compound; space group; case; method; remark; Drude plasma energy (along c) [eV]; resistivity times mean free path, ρλ (mean over directions) [10⁻¹⁶ Ω m²]; resistivity times mean free path, ρλ (in the basal plane) [10⁻¹⁶ Ω m²]; resistivity times mean free path, ρλ (along c) [10⁻¹⁶ Ω m²]
RuCoNi2; R-3m; on the lattice of FeCoNi2; DFT (PBEsol); -; 4.972; 5.008; 4.321; 7.340
AlCoIr2; P3m1; -; DFT (PBEsol); -; 4.176; 7.862; 7.204; 9.620
CoFe2Cr; I4/mmm; -; DFT (PBEsol); doubtful; 5.129; 6.073; 6.106; 6.008
L10 FePt; P4/mmm; -; DFT (PBE); -; 6.003; 7.769; 6.890; 10.43